Computed values

| Compound | Method | Energy from the start [eV] |
|---|---|---|
| Si: silicon with 3 N added, in charge state +1, structure 6054a8 | PBEsol | -3.09 |